Simulation summary

polar-face SiO2/4H-SiC interface model 3, added F atom (bonded to 1 C at 1.43 Å; 0.6 Å into the amorphous SiO2 from the interface at the C face (000-1) of 4H-SiC) at a C dangling bond (backed by three Si) with added F (charge -2; 0.1 Å into the 4H-SiC from the interface at the C face (000-1) of 4H-SiC) in a stack / r2SCAN ΔSCF on HSE06 geometries (remark: atoms' shifts narrowly missed their lab check; one small model of the interface) / binding-energy separation between the F 1s core level and the 4H-SiC VBM (calibrated with one measured line): 683.50 eV
the reaction SiFI2* → SiI2* + F* on Si-terminated hexagonal MoSi2(10-11) / harmonic transition-state theory on r2SCAN+rVV10//rev-vdW-DF2 (remark: the same calculation in rev-vdW-DF2 missed its lab check on barriers; an adsorbate has partly split) / log10 k_f(200 °C) in s⁻¹: 4.3 / log10 k_f(300 °C) in s⁻¹: 5.7 / log10 k_f(400 °C) in s⁻¹: 6.7